| Compound | Symmetry | Case | Functional | Remark | Result |
|---|---|---|---|---|---|
| rhombohedral AlInMgO₄ | R3m | - | PBE+D3(BJ) | - | calculated bandgap 2.43 eV |
| cubic ZnSO₄ | F4̄3m | - | DFT-LDA | - | calculated bandgap 4.11 eV |
| rhombohedral MnSe | R3̄m | under biaxial strain of +1.5% in the (0001) plane, other dimensions fixed | DFT (PBEsol) | - | magnetization M 0.00 μ_B/atom |
| orthorhombic WCTe | Cmc2₁ | - | r2SCAN meta-GGA | - | electronic DOS in a window of about ±0.2 eV centered on the Fermi energy 0.453 states/eV per atom |
| hexagonal IrBC | P6₃mc | - | DFT (PBE) | doubtful | c 12.22 angstrom |
| Au3TaSe2Te2 | Cmm2 | - | DFT (PBEsol) | without LO-TO splitting | highest Γ-point phonon frequency 243 cm^-1 |
| defect chalcopyrite CdGa2Te4 | I-4 | - | GLLB-SC | - | calculated bandgap 1.87 eV |
| ZrNb4C2N3 | R-3m | - | PET-MAD-S 1.6 (machine-learned potential) | without LO-TO splitting | highest Γ-point phonon frequency 603 cm^-1 |
| monoclinic ordered Al₀.₅Ga₀.₅As | Cm | Cm chemical order, 44% hetero-pairs | PET-OMat-S (machine-learned potential) | - | ΔE_f -0.40 eV atom⁻¹ |
| SnPbZr2O6 | P4/mmm | - | DFT (PBE) | - | arithmetic mean of the Voigt and Reuss shear moduli 74.32 GPa; VRH Young's modulus 192.5 GPa; c11 295.2 GPa; c12 87.76 GPa; c13 87.28 GPa |
| trigonal Sc₂CaSi₂O₈ | P3̄c1 | biaxially strained by -1.6% in the (0001) plane | HSE06 hybrid DFT | - | calculated bandgap 6.35 eV |
| tetragonal VBiBa₂O₆ | P4/mmm | - | HSE06 hybrid DFT | - | magnetization M 0.13 μ_B/atom |